{"formula": "AuCuSr4As2", "sg": "P4/mmm, no. 123", "case": "P4/mmm atomic arrangement with 33% mixed pairs", "xc": "SevenNet-l3i5 (machine-learned potential)", "volume [Å³ per atom]": 28.1}
{"formula": "TaNb2VO10", "sg": "Cm", "xc": "DFT-r2SCAN", "lattice constant a [Å]": 7.624, "lattice constant b [Å]": 7.509, "lattice constant c [Å]": 6.867, "density [g/cm³]": 5.179, "mean distance to the nearest neighbour [Å]": 1.853, "β of the conventional cell [°]": 109.6}